Fe3Pt in Immm; r²SCAN; universal elastic anisotropy index 1.7
junction between GaAs and InAlP (In content 43.75%), pseudomorphic on GaAs(110); HSE06 + SOC; conduction-band edge of the second layer above that of the first layer 0.161 eV
Ag2In2Te3S in C2; GW (G₀W₀@r2SCAN); computed minimum direct band gap 1.20 eV; computed electronic band gap Eg with SOC included 1.09 eV; computed lowest direct bandgap including spin-orbit interaction 1.09 eV
Ti6AuAs2 in P-62m, 197Au Mössbauer spectrum; r²SCAN; Au quadrupole splitting 2.37 mm/s; zz component of the Au electric-field-gradient tensor in its principal axis system 22.3 ×10²¹ V/m²; quadrupole asymmetry parameter for gold 0.00
Hf2CoIr in P4/mmm; r2SCAN + SOC; m_orb(Hf) for M ∥ c -0.021 μB; m_orb(Ir) for M ∥ c 0.032 μB; hafnium orbital moment m_orb for S ∥ a -0.004 μB; iridium orbital moment m_orb for S ∥ a 0.024 μB
LiTl2MnF6 in I4/mmm; r2SCAN + SOC; manganese orbital moment m_orb for S ∥ a -0.004 μB
alpha-bismuth tetratitanate, aluminum at the titanium position, 8f site at (0.15, 0.26, 0.02), most favorable growth conditions for the defect; r2SCAN with HSE06 band edges; E_form (EF at midgap) 0.45 eV
MnRh2Ir in P4/mmm; r2SCAN + SOC; manganese orbital moment m_orb for S ∥ a 0.035 μB
Sr2InGaS5 in Cmc21; r²SCAN; Sr root mean square displacement (1D RMSD) at 0 K 0.046 angstrom; In root mean square displacement (1D RMSD) at 0 K 0.042 angstrom; Ga root mean square displacement (1D RMSD) at 0 K 0.044 angstrom; S root mean square displacement (1D RMSD) at 0 K 0.054 angstrom
Mo5CrSi2 in P-4m2; r²SCAN; Curie temp. 135 K
CoNi3Ga4 in I4/mmm; r2SCAN + SOC; magnetocrystalline anisotropy K -0.014 MJ/m³; magnetic anisotropy ΔE -0.0082 meV per magnetic atom
TaMn2Pt in P4/mmm; r²SCAN; zz component of the Pt electric-field-gradient tensor in its principal axis system 4.62 ×10²¹ V/m²; quadrupole asymmetry parameter for platinum 0.00
BaIrIn3 in I4mm; r²SCAN; unsigned quadrupole coupling constant (QCC) of Ir 54.4 MHz; Ir NQR frequency ν_NQR (highest line) 27.2 MHz
CsAcHgS3 in P2_1/m; r2SCAN+rVV10; zz component of the Hg electric-field-gradient tensor in its principal axis system -16.3 ×10²¹ V/m²; quadrupole asymmetry parameter for mercury 0.54
Nb5Pt4Au in P4/mmm; r²SCAN; zz component of the Au electric-field-gradient tensor in its principal axis system -19.6 ×10²¹ V/m²; quadrupole asymmetry parameter for gold 0.00; unsigned quadrupole coupling constant (QCC) of Au 260 MHz; Au NQR frequency ν_NQR (highest line) 130 MHz
LaOs4Sb12 in Im-3; r²SCAN; zz component of the Os electric-field-gradient tensor in its principal axis system 12.8 ×10²¹ V/m²; quadrupole asymmetry parameter for osmium 0.00; unsigned quadrupole coupling constant (QCC) of Os 266 MHz; Os NQR frequency ν_NQR (highest line) 133 MHz